First-principles data

crystal; symmetry; system; method; remark; result
zinc blende AsGa; F-43m, #216; pair made of O incorporated on the As sublattice and Si incorporated on the Ga sublattice, charge +2, Cs symmetry, local vibrational mode: the highest of 4, shared by the defect's O and Si; r2SCAN; -; "change in harmonic wavenumber when the defect's silicon-28 atom is replaced by silicon-30 -10.1 cm-1; harmonic wavenumber shift Δν on substituting ¹⁸O for ¹⁶O at the defect's oxygen site -30.8 cm-1"
hexagonal La2O3; P-3m1; Al on La's site next to Hf on La's site, charge -1, C1 symmetry, local vibrational mode: the highest of 4 found about its light atoms, mainly a stretch of O-Al; r2SCAN; its lab check passed, but had no case like this; harmonic isotopic shift on replacing ¹⁶O with ¹⁸O at a site 1.77 Å from the defect's Al -20.6 cm-1
zinc blende InP; F-43m, #216; pair made of Sn incorporated on the In sublattice and a H interstitial defect, charge 0, C3v symmetry, local vibrational mode: the highest of 4, mainly a stretch of P-H; r2SCAN; -; "H→D isotope shift of the defect's harmonic vibrational frequency -627.9 cm-1; H/D wavenumber ratio in the harmonic approximation on deuteration of the defect 1.395"
MgO; Fm-3m; B on Mg's site next to Ga on Mg's site, charge 0, Cs symmetry, local vibrational mode: the 3rd highest of 3, mainly a stretch of Ga-B; r2SCAN; "its lab check passed, but had no case like this; may lie within the host's longitudinal optical band"; isotopic shift Δν in the harmonic approximation (¹⁰B relative to ¹¹B at the B atom of the defect) 6.9 cm-1
hexagonal GaN; -; pair made of B incorporated on the Ga sublattice and a Ga monovacancy, charge -2, C1 symmetry, local vibrational mode: the 5th highest of 5 found about its light atoms, mostly of atoms other than the defect's B, in a phonon gap; r2SCAN; "its lab check passed, but had no case like this; the defect has a further local mode, which wasn't calculated"; "isotopic shift Δν in the harmonic approximation (¹⁰B relative to ¹¹B at the B atom of the defect) 1.6 cm-1; change in harmonic vibrational frequency upon ¹⁵N labeling of one ¹⁴N located 1.59 Å from the B of the defect -6.6 cm-1"
CuAu-I ordered As2GaIn; P-4m2, #115; pair made of Be incorporated on the Ga sublattice and Si incorporated on the In sublattice, In and Ga in alternate (001) planes (the real alloy is mostly random), charge 0, C1 symmetry, local vibrational mode: the 3rd highest of 6, shared by the defect's Be and Si; r2SCAN; -; change in harmonic wavenumber when the defect's silicon-28 atom is replaced by silicon-30 -1.7 cm-1
cubic Y2O3; Ia-3; Hf on Y's site next to N on O's site, charge -1, C1 symmetry, local vibrational mode: the only one, mainly a stretch of Hf-N; r2SCAN; its lab check passed, but had no case like this; harmonic ¹⁴N → ¹⁵N isotope shift for the defect N atom -18.3 cm-1
wurtzite AlN; -; pair made of a H interstitial defect and interstitial N, charge +1, C1 symmetry, local vibrational mode: the 3rd highest of 4, mainly a stretch of N-N; r2SCAN; -; "harmonic ¹⁴N → ¹⁵N isotope shift for the defect N atom -21.8 cm-1; change in harmonic vibrational wavenumber when one ¹⁴N lying 1.35 Å from the defect's nitrogen is replaced by ¹⁵N -19.7 cm-1"